crystal & space group & case & functional & remark & result \\
\hline
In4Au4BiSb3 & P-43m & on the lattice of In4Ni4BiSb3 & r2SCAN meta-GGA & - & density of states within about 0.4 eV of the Fermi level 0.427 states/eV per atom \\
β-MnNi & - & - & rMS-RPBEl & - & magnetic moment 2.39 μB/atom \\
CuAs3O8 & C2/m & - & DFT (PBEsol) & without LO-TO splitting & highest zone-center phonon 894 cm-1 \\
SnPdF6 & R-3m, no. 166 & - & PET-MAD-S 1.6 (machine-learned potential) & - & lowest optical phonon at the zone centre (negative if imaginary) -90.87 cm⁻¹ \\
Cd3Pt2 & P-3m1, no. 164 & - & PET-OMat-S (machine-learned potential) & without LO-TO splitting & highest zone-center phonon 169 cm-1 \\
Zn4AuCu3 & P4/mmm, no. 123 & using the Pt3AuZn4 cell parameters & LDA+SOC & - & density of states within about 0.2 eV of the Fermi level 0.283 states/eV per atom \\
Ru7Al & Fm-3m & - & GFN1-xTB (tight binding) & - & volume 13.4 Å³/atom \\
Al2BP2As & I-4m2 & - & MGGAC & - & electron effective mass 0.37 m_e \\
HfGa2MgO6 & R3, no. 146 & +2.4% strain along the [11-20] axis, no transverse cell relaxation & r²SCANh+SOC & - & calculated band gap 5.03 eV \\
In7As5Sb2 & I-4m2, no. 119 & - & DFT (PBEsol) & - & lowest optical phonon at the zone centre (negative if imaginary) 29.59 cm⁻¹; mean lattice thermal conductivity at 300 K 8.868 W/(m K); lattice thermal conductivity across the c axis at 300 K 10.14 W/(m K); mean lattice thermal conductivity at 300 K with a single isotope of each element 8.885 W/(m K) \\
Pr2Fe3CuB4 & C222 & - & DFT (PBEsol) & - & magnetic moment 0.36 μB/atom \\
Mg6ZrO8 & Fm-3m & - & rigid-ion Morse (force field) & - & shear modulus (Hill average) 72.73 GPa; Young's modulus (Hill average) 183.8 GPa; elastic constant C11 203.7 GPa; elastic constant C12 92.49 GPa; elastic constant C44 87.03 GPa; Poisson's ratio (Hill average) 0.264 \\
SnHfO4 & Cmmm, no. 65 & - & PET-OMAD-S (machine-learned potential) & - & volume 12.3 Å³/atom \\
LuAs2O4Cl & P4/mmm & on the lattice of LuSb2O4Cl & HSE06 hybrid DFT & - & calculated smallest direct gap 1.630 eV \\
NiAuIrTa & I-4m2, no. 119 & - & MACE-MPA-0 (machine-learned potential) & - & elastic constant C44 105.2 GPa; Poisson's ratio (Hill average) 0.335; longitudinal speed of sound in a polycrystal 4.542 km/s; transverse speed of sound in a polycrystal 2.262 km/s; elastic Debye temperature 306.7 K \\
AlIn3N3Sb & Pmm2, no. 25 & - & DFT-LDA & - & formation energy -0.15 eV/atom \\